DFT results

| Formula | Theory | Remark | Charge on the nickel centre in the product by Hirshfeld partitioning [e] |
|---|---|---|---|
| the gas-phase oxidative addition Ni(CO)3 + SiH4 → NiH(SiH3)(CO)3 | ωB97X-D3(BJ) | a species has a lower, rearranged form | -0.07 |